DFT results

crystal, space group, system, functional, remark, surface energy [J/m²]
tetragonal Hf₂VPt, No. 123, "(110)-oriented surface, thickness t = 6.9 Å", optB86b-vdW, doubtful: it includes the strain energy of another functional's geometry, 2.22
orthorhombic In₃Te, No. 62, "(110)-oriented surface, thickness t = 8.8 Å", PET-OMat-S (machine-learned potential), -, 0.22
rhombohedral BaSrMgPd, No. 160, "(112̄0)-oriented surface, thickness t = 11.4 Å", HSE06 hybrid DFT, doubtful: it includes the strain energy of another functional's geometry, 0.41
KSrBi, P63/mmc, "(10-10) surface, 15.3 Å film", DFT (PBEsol), -, 0.81
orthorhombic MgY₃Pd₂CuAl₂, No. 38, "(010)-oriented surface, thickness t = 12.3 Å", HSE06 hybrid DFT, doubtful: it includes the strain energy of another functional's geometry, 1.45
monoclinic Zr₂CoS₄, No. 8, "(010)-oriented surface, thickness t = 8.9 Å", r2SCAN meta-GGA, doubtful, 0.86
orthorhombic VPtB, No. 63, "(001)-oriented surface, thickness t = 10.2 Å", SOGGA, doubtful: it includes the strain energy of another functional's geometry, 3.34
Y2Al, Pnma, "(010) surface, 10.1 Å film", DFT (PBEsol), -, 1.23